DFT results

| Compound | Symmetry | Case | Functional | Remark | Specific surface energy [J m⁻²] |
|---|---|---|---|---|---|
| ScMgRhSn(111) surface | No. 216 | - | GGA-PBEsol | may be polar | 1.13 |
| InAl3P4 | I-42m | (103) surface | r2SCAN meta-GGA | - | 1.15 |
| BaSn2S2(10-11) surface | No. 164 | - | r2SCAN+rVV10 | perhaps lowered by a distortion | 0.51 |
| calcite lutetium borate(10-17) surface | No. 167 | - | r2SCAN meta-GGA | - | 1.18 |
| RaAg | Cmcm | (150) surface | r2SCAN meta-GGA | - | 0.38 |
| GdFeCoNi3(010) surface | No. 38 | - | r2SCAN meta-GGA | - | 2.01 |
| KSbS2(102) surface | No. 15 | - | r2SCAN+rVV10 | - | 0.28 |
| BeAu2SiTe4(101) surface | No. 82 | - | r2SCAN meta-GGA | - | 0.22 |
| Y4ZrRu2N | C2/c | (111) surface | r2SCAN meta-GGA | - | 1.41 |
| Zn3TeO6 | R-3 | (11-20) surface | r2SCAN meta-GGA | - | 0.84 |
| CoOs2P6(001) surface | No. 2 | no spin | r2SCAN meta-GGA | - | 1.56 |
| La13Bi11O24Se12(302) surface | No. 38 | - | r2SCAN meta-GGA | may be polar | 0.84 |